Calculated properties

According to strained cells' stresses (r2SCAN+U), PbCu2O2 (space group C2/c) (temperature: 900, bands: hse06, carriers: electrons, doping: 19) has a P-wave modulus (AMSET input) of 83 GPa.
According to strained cells' stresses (r2SCAN), BiSb₃Zn₂ (space group P4₁) (temperature: 600, bands: hse06, carriers: electrons, doping: 19) has a P-wave modulus (AMSET input) of 71 GPa.
At the strained cells' stresses (r2SCAN) level, BaMg4SnBi2 (space group R-3m) (temperature: 900, bands: hse06, carriers: electrons, doping: 19) shows a P-wave modulus (AMSET input) of 76 GPa.
At the r²SCAN level, LiMgPdSn-type AlCoFeTi (temperature: 300, carriers: electrons, doping: 19) shows a P-wave modulus (AMSET input) of 406 GPa.
According to strained cells' stresses (r2SCAN), Cd₂O₈Pb₃ (space group P6₃mc) (temperature: 900, bands: hse06, carriers: electrons, doping: 19) has a P-wave modulus (AMSET input) of 145 GPa.
According to strained cells' stresses (r2SCAN), Ag₂AuTe₆Y₃ (space group P31m) (temperature: 900, bands: hse06, carriers: holes, doping: 19) has a P-wave modulus (AMSET input) of 68 GPa.
According to strained cells' stresses (r2SCAN+rVV10), Ag₃Au₃Nb₂Te₈ (space group R3m) (temperature: 300, bands: hse06, carriers: holes, doping: 19) has a P-wave modulus (AMSET input) of 47 GPa.
According to strained cells' stresses (r2SCAN+rVV10), CaSn4Te5 (space group I4/m) (temperature: 600, bands: hse06, carriers: electrons, doping: 19) has a P-wave modulus (AMSET input) of 83 GPa.
At the strained cells' stresses (r2SCAN) level, AlAuCuGaTe₄ (space group I-4) (temperature: 900, bands: hse06, carriers: holes, doping: 19) shows a P-wave modulus (AMSET input) of 87 GPa.
At the strained cells' stresses (r2SCAN+rVV10) level, CdTe₂ (space group Pa-3) (temperature: 600, bands: hse06, carriers: holes, doping: 19) shows a P-wave modulus (AMSET input) of 70 GPa.
At the strained cells' stresses (r2SCAN+rVV10) level, HgIn2Te4 (space group P-42c) (temperature: 600, bands: hse06, carriers: holes, doping: 19) shows a P-wave modulus (AMSET input) of 52 GPa.
At the strained cells' stresses (r2SCAN+rVV10) level, AgBaP (space group P6₃/mmc) (temperature: 600, bands: hse06, carriers: holes, doping: 19) shows a P-wave modulus (AMSET input) of 109 GPa.
At the strained cells' stresses (r2SCAN+rVV10) level, SSb₄Se₅ (space group R3m) (temperature: 600, bands: hse06, carriers: holes, doping: 19) shows a P-wave modulus (AMSET input) of 65 GPa.
According to strained cells' stresses (r2SCAN+rVV10), beta-arsenic telluride (space group R-3m) (temperature: 600, bands: hse06, carriers: electrons, doping: 19) has a P-wave modulus (AMSET input) of 64 GPa.
At the strained cells' stresses (r2SCAN) level, BaCaSn (space group Pnma) (temperature: 600, bands: hse06, carriers: electrons, doping: 19) shows a P-wave modulus (AMSET input) of 56 GPa.
At the r²SCAN level, GaInTe₅ (space group I-4) (temperature: 600, carriers: electrons, doping: 19) shows a P-wave modulus (AMSET input) of 38 GPa.